Within r2SCAN+rVV10, the PdTl2As4Se8(010) surface in Cm, #8 is found to have a γ_surf of 0.35 J/m².

C12H14BN in P1, #1 was studied in HSE, where its calculated band gap equals 2.18 eV.

Al4Hf4MgC7 in P-3m1, #164 was studied in r²SCAN, where its cell volume per atom equals 11.9 A^3/atom.

Cd4AsP3 in P21 was studied in r2SCAN+rVV10, where its theoretical density equals 5.88 g/cc, its energy relative to competing phases equals 25 meV per atom and its atomization energy per atom equals 2.50 eV/atom.